Q: What does r2SCAN+rVV10 give for the etch step (*N)2(*NH)SiBr + HF(g) + H2O(g) → (*N)2(*NH)SiF + HBr(g) + H2O(g) (HF replacing Br, with H2O as the proton's relay) on β-Si₃N₄(0001) with a mixed termination of 6.0 NH₂ nm⁻² and 6.0 NH nm⁻² (computational cell spanning 1.50 nm² in the surface plane)?
A: The d(Si–F) of the new bond in the product is 1.62 Å.